According to SevenNet-l3i5 (machine-learned potential), TlHgInBr5Cl (P1, triclinic) (remark: doubtful: the cell and its end members may not have kept one structure) has a ΔH_mix relative to TlHgInCl6 (P312) and TlHgInBr6 (P312) of -4.790 meV/atom.